When ordered Rb₁.₅Na₀.₅HgH₄ (space group P3̄m1) is calculated with r²SCAN, the electron effective mass for density of states calculations is 0.88 m_e, the N_C (300 K) is 2.1e+19 per cm³, the CB1–CB2 separation is 0.62 eV, the hole effective mass is 1.8 m_e, the density of states effective mass of holes is 4.8 m_e and the effective density of states for holes at room temperature is 2.6e+20 per cm³.

We ran r²SCAN on Li2BeCl4 (space group I-42m) and found that its electron effective mass for density of states calculations is 0.50 m_e, its N_C (300 K) is 8.9e+18 per cm³, its CB1–CB2 separation is 0.32 eV, its hole effective mass is 5.4 m_e, its density of states effective mass of holes is 12 m_e and its effective density of states for holes at room temperature is 1.1e+21 per cm³.

We ran r²SCAN on Li₂Pb₃PuS₆ (space group C2/m) and found that its electron effective mass for density of states calculations is 10 m_e, its N_C (300 K) is 8.4e+20 per cm³, its energy offset of the next same-spin conduction band is 0.18 eV, its hole effective mass is 0.79 m_e, its density of states effective mass of holes is 1.0 m_e and its effective density of states for holes at room temperature is 2.6e+19 per cm³.

We ran r2SCAN+U+rVV10 on InCrF₃ (space group P1̄) and found that its electron effective mass for density of states calculations is 2.4 m_e, its N_C (300 K) is 9.6e+19 per cm³, its energy offset of the next same-spin conduction band is 0.82 eV, its hole effective mass is 1.5 m_e, its density of states effective mass of holes is 4.1 m_e and its effective density of states for holes at room temperature is 2.1e+20 per cm³.

We ran r2SCAN+rVV10 on Cs₃Cd₂GeCl₉ (space group P3̄m1) and found that its electron effective mass for density of states calculations is 0.31 m_e, its N_C (300 K) is 4.4e+18 per cm³, its CB1–CB2 separation is 1.83 eV, its hole effective mass is 0.77 m_e, its density of states effective mass of holes is 1.2 m_e and its effective density of states for holes at room temperature is 3.3e+19 per cm³.

We ran r²SCAN on K2AgNbO4 (space group I-4) and found that its electron effective mass for density of states calculations is 0.81 m_e, its N_C (300 K) is 1.8e+19 per cm³, its CB1–CB2 separation is 1.84 eV, its hole effective mass is 3.6 m_e, its density of states effective mass of holes is 4.5 m_e and its effective density of states for holes at room temperature is 2.4e+20 per cm³.

When K₂TbTmS₄ (space group P2/m) is calculated with r2SCAN+rVV10, the electron effective mass for density of states calculations is 1.1 m_e, the N_C (300 K) is 3e+19 per cm³, the CB1–CB2 separation is 0.02 eV, the hole effective mass is 0.85 m_e, the density of states effective mass of holes is 1.7 m_e and the effective density of states for holes at room temperature is 5.3e+19 per cm³.

When LiMnTiO₄ (space group C2/c) is calculated with r2SCAN+U, the electron effective mass for density of states calculations is 5.7 m_e, the N_C (300 K) is 3.4e+20 per cm³, the energy offset of the next same-spin conduction band is 0.32 eV, the hole effective mass is 3.8 m_e, the density of states effective mass of holes is 7.9 m_e and the effective density of states for holes at room temperature is 5.5e+20 per cm³.

When yaroshevskite (Cu₉V₄O₁₈Cl₂) is calculated with r²SCAN, the electron effective mass for density of states calculations is 4.6 m_e, the N_C (300 K) is 2.4e+20 per cm³, the energy offset of the next same-spin conduction band is 0.16 eV, the ΔE from CBM to opposite-spin CBM is 0.08 eV, the hole effective mass is 6.2 m_e and the density of states effective mass of holes is 5.0 m_e.

When TlBiSe2 (space group R-3m) is calculated with r2SCAN+rVV10, the electron effective mass for density of states calculations is 0.13 m_e, the N_C (300 K) is 1.2e+18 per cm³, the CB1–CB2 separation is 1.28 eV, the hole effective mass is 0.18 m_e, the density of states effective mass of holes is 0.16 m_e and the effective density of states for holes at room temperature is 1.6e+18 per cm³.

We ran r2SCAN+U+rVV10 on Cs₂InVI₆ (space group C2/m) and found that its electron effective mass for density of states calculations is 2.9 m_e, its N_C (300 K) is 1.3e+20 per cm³, its energy offset of the next same-spin conduction band is 0.77 eV, its hole effective mass is 0.49 m_e, its density of states effective mass of holes is 0.92 m_e and its effective density of states for holes at room temperature is 2.2e+19 per cm³.

We ran r²SCAN on Ba3RhO5 (space group P4/mbm) and found that its electron effective mass for density of states calculations is 2.8 m_e, its N_C (300 K) is 1.2e+20 per cm³, its energy offset of the next same-spin conduction band is 0.00 eV, its ΔE from CBM to opposite-spin CBM is 3.07 eV, its hole effective mass is 1.5 m_e and its density of states effective mass of holes is 4.6 m_e.

When KLiSnAs₂ (space group C2/m) is calculated with r2SCAN+rVV10, the electron effective mass for density of states calculations is 0.15 m_e, the N_C (300 K) is 1.4e+18 per cm³, the CB1–CB2 separation is 1.08 eV, the hole effective mass is 0.89 m_e, the density of states effective mass of holes is 2.7 m_e and the effective density of states for holes at room temperature is 1.1e+20 per cm³.

When ordered LiSr₀.₅Ca₀.₅Cl₃ (space group R3) is calculated with r2SCAN+rVV10, the electron effective mass for density of states calculations is 0.47 m_e, the N_C (300 K) is 8e+18 per cm³, the CB1–CB2 separation is 0.64 eV, the hole effective mass is 3.7 m_e, the density of states effective mass of holes is 4.3 m_e and the effective density of states for holes at room temperature is 2.3e+20 per cm³.

We ran r²SCAN on Ca₃Zr₂SnN₆ (space group C2/m) and found that its electron effective mass for density of states calculations is 0.71 m_e, its N_C (300 K) is 1.5e+19 per cm³, its CB1–CB2 separation is 1.04 eV, its hole effective mass is 0.93 m_e, its density of states effective mass of holes is 1.3 m_e and its effective density of states for holes at room temperature is 3.8e+19 per cm³.

We ran r2SCAN+U on Ba₂CoUO₆ (space group Fm3̄m) and found that its electron effective mass for density of states calculations is 38 m_e, its N_C (300 K) is 5.9e+21 per cm³, its energy offset of the next same-spin conduction band is 0.05 eV, its hole effective mass is 1.6 m_e, its density of states effective mass of holes is 2.2 m_e and its effective density of states for holes at room temperature is 8.2e+19 per cm³.

We ran r2SCAN+rVV10 on C₄H₉B₅La₂O₁₅ (space group Cc) and found that its electron effective mass for density of states calculations is 15 m_e, its N_C (300 K) is 1.5e+21 per cm³, its CB1–CB2 separation is 0.00 eV, its hole effective mass is 15 m_e, its density of states effective mass of holes is 8.5 m_e and its effective density of states for holes at room temperature is 6.2e+20 per cm³.

When LiAgNp₂O₂Te₂ (space group P4̄m2) is calculated with r²SCAN, the electron effective mass for density of states calculations is 5.9 m_e, the N_C (300 K) is 3.6e+20 per cm³, the energy offset of the next same-spin conduction band is 0.00 eV, the hole effective mass is 4.0 m_e, the density of states effective mass of holes is 3.3 m_e and the effective density of states for holes at room temperature is 1.5e+20 per cm³.

We ran r2SCAN+rVV10 on ordered Hg₀.₅Cd₀.₅At₂ (space group P4̄m2) and found that its electron effective mass for density of states calculations is 0.14 m_e, its N_C (300 K) is 1.4e+18 per cm³, its CB1–CB2 separation is 1.69 eV, its hole effective mass is 0.98 m_e, its density of states effective mass of holes is 2.0 m_e and its effective density of states for holes at room temperature is 7e+19 per cm³.

When Ba₃GaS₄Cl (space group Pnma) is calculated with r2SCAN+rVV10, the electron effective mass for density of states calculations is 0.68 m_e, the N_C (300 K) is 1.4e+19 per cm³, the CB1–CB2 separation is 0.12 eV, the hole effective mass is 1.8 m_e, the density of states effective mass of holes is 2.1 m_e and the effective density of states for holes at room temperature is 7.6e+19 per cm³.

When Na4La3CeS8 (space group R-3m) is calculated with r2SCAN+rVV10, the electron effective mass for density of states calculations is 1.0 m_e, the N_C (300 K) is 2.6e+19 per cm³, the energy offset of the next same-spin conduction band is 0.00 eV, the ΔE from CBM to opposite-spin CBM is 0.06 eV, the density of states effective mass of holes is 18 m_e and the effective density of states for holes at room temperature is 1.9e+21 per cm³.

We ran r²SCAN on Ba2ZnAmO6 (space group Fm-3m) and found that its electron effective mass for density of states calculations is 16 m_e, its N_C (300 K) is 1.6e+21 per cm³, its energy offset of the next same-spin conduction band is 0.75 eV, its hole effective mass is 6.0 m_e, its density of states effective mass of holes is 7.0 m_e and its effective density of states for holes at room temperature is 4.7e+20 per cm³.

We ran r²SCAN on Ga27As26N (space group P1) and found that its electron effective mass for density of states calculations is 0.056 m_e, its N_C (300 K) is 3.3e+17 per cm³, its CB1–CB2 separation is 1.14 eV, its hole effective mass is 0.44 m_e, its density of states effective mass of holes is 1.1 m_e and its effective density of states for holes at room temperature is 2.8e+19 per cm³.

We ran r²SCAN on BaBi6O4(AsO4)4 (space group P-1) and found that its electron effective mass for density of states calculations is 2.0 m_e, its N_C (300 K) is 7e+19 per cm³, its CB1–CB2 separation is 0.06 eV, its hole effective mass is 5.5 m_e, its density of states effective mass of holes is 7.9 m_e and its effective density of states for holes at room temperature is 5.6e+20 per cm³.

We ran r2SCAN+rVV10 on BaO (space group Pm-3n) and found that its electron effective mass for density of states calculations is 0.54 m_e, its N_C (300 K) is 1e+19 per cm³, its CB1–CB2 separation is 0.80 eV, its hole effective mass is 1.3 m_e, its density of states effective mass of holes is 1.2 m_e and its effective density of states for holes at room temperature is 3.5e+19 per cm³.

We ran r²SCAN on Na₄MoO₂N₂ (space group P1̄) and found that its electron effective mass for density of states calculations is 1.0 m_e, its N_C (300 K) is 2.5e+19 per cm³, its CB1–CB2 separation is 0.38 eV, its hole effective mass is 6.5 m_e, its density of states effective mass of holes is 10 m_e and its effective density of states for holes at room temperature is 8.3e+20 per cm³.

When C12H17KO (space group P21) is calculated with r2SCAN+rVV10, the electron effective mass for density of states calculations is 4.6 m_e, the N_C (300 K) is 2.5e+20 per cm³, the CB1–CB2 separation is 0.39 eV, the hole effective mass is 8.1 m_e, the density of states effective mass of holes is 6.6 m_e and the effective density of states for holes at room temperature is 4.2e+20 per cm³.

When MgNiO₂ (space group I4₁/amd) is calculated with r2SCAN+U, the electron effective mass for density of states calculations is 4.3 m_e, the N_C (300 K) is 2.2e+20 per cm³, the energy offset of the next same-spin conduction band is 0.06 eV, the hole effective mass is 1.8 m_e, the density of states effective mass of holes is 7.5 m_e and the effective density of states for holes at room temperature is 5.2e+20 per cm³.

We ran r2SCAN+rVV10 on Pb₂Br₃F (space group C2/m) and found that its electron effective mass for density of states calculations is 0.76 m_e, its N_C (300 K) is 1.7e+19 per cm³, its CB1–CB2 separation is 0.62 eV, its hole effective mass is 1.7 m_e, its density of states effective mass of holes is 1.9 m_e and its effective density of states for holes at room temperature is 6.4e+19 per cm³.

When CaNi₂Fe(PO₄)₃ (space group Imma) is calculated with r2SCAN+U, the electron effective mass for density of states calculations is 19 m_e, the N_C (300 K) is 2.1e+21 per cm³, the energy offset of the next same-spin conduction band is 0.00 eV, the hole effective mass is 5.2 m_e, the density of states effective mass of holes is 3.9 m_e and the effective density of states for holes at room temperature is 2e+20 per cm³.

When ordered LiGa₀.₅Al₀.₅Se₂ (space group I4̄) is calculated with r²SCAN, the electron effective mass for density of states calculations is 0.34 m_e, the N_C (300 K) is 4.9e+18 per cm³, the CB1–CB2 separation is 0.35 eV, the hole effective mass is 0.92 m_e, the density of states effective mass of holes is 0.94 m_e and the effective density of states for holes at room temperature is 2.3e+19 per cm³.

When monoclinic trirutile CrTa₂O₆ is calculated with r2SCAN+U, the electron effective mass for density of states calculations is 2.8 m_e, the N_C (300 K) is 1.2e+20 per cm³, the energy offset of the next same-spin conduction band is 0.03 eV, the hole effective mass is 2.1 m_e, the density of states effective mass of holes is 4.6 m_e and the effective density of states for holes at room temperature is 2.5e+20 per cm³.